Calculated properties

Compound & Space group & System & Functional & Remark & Result \\
\hline
LaAs2 & P21/c & (001) surface, 15.2 Å film & LDA & - & electron affinity (EA) 3.55 eV \\
LaIr2Ga2 & I4/mmm & neutral Ga vacancy, 25-atom cell, from the pure elements & r2SCAN-L & doubtful: it includes the strain energy of another functional's geometry & E$_{form}$ 2.65 eV \\
MgTaRuIr & F$\bar{4}$3m & - & PET-OMAD-S (machine-learned potential) & - & v$_L$ (polycrystal) 5.157 km s⁻¹; v$_t$ (polycrystal) 2.844 km s⁻¹; Debye temperature from elastic wave velocities 383.2 K \\
NbOBr2 & - & sheet & r²SCAN & - & electron affinity (EA) 4.80 eV \\
La$_3$Ir$_2$PtSn$_3$ (10$\bar{1}$0) & P$\bar{6}$2m & 19.4 Å thick layer & HSE12s & - & electron work function 2.75 eV \\
FeCr$_2$Se$_4$ (010) & C2/m & 5.4 Å thick layer & PBEsol+DMFT & - & largest lasting magnetic moment of any d shell in the paramagnetic regime 3.414 μB; largest instantaneous d-shell magnetic moment 3.625 μB \\
Li$_2$ReI$_6$ & P$\bar{3}$1m & - & HSE & not the ground state & highest spin moment of any atom 2.289 μB \\
ScV2Ga4 & I4/mmm & (101) surface, 8.0 Å film & HSE & doubtful: it includes the strain energy of another functional's geometry & γ$_{surf}$ 1.69 J m-2 \\